Computed values

r²SCAN run on SrCaGe₂Se₄ (P2/m), -1.2% biaxial strain in the (001) plane finished: a = 7.136 Å, lattice parameter b = 4.118 Å, cell length c = 7.297 Å, crystal density = 4.822 g/cc, average nearest-neighbor distance ⟨dNN⟩ = 2.889 Å, shortest bond length from Ca to its first coordination sphere = 2.974 Å
HSE06 run on AgPbAlTe₃ (Cm) finished: enthalpy of formation = -0.39 eV per atom
HSE06 run on ScSi (Cmcm), on the lattice of YSi finished: mean density of states in a window of roughly ±0.2 eV centred on EF = 0.460 states/eV per atom, average electron speed at the Fermi level = 5.052 10⁵ m/s
LDA run on Li2SiSe3 (Imm2) finished: harmonic mean of the directional hole effective masses = 0.834 m0